At the r2SCAN+D3(BJ) level, a (100)-oriented surface of K2NiF4-type dicalcium silicate (7.1-Å-thick slab) shows a surface energy of 1.56 J/m².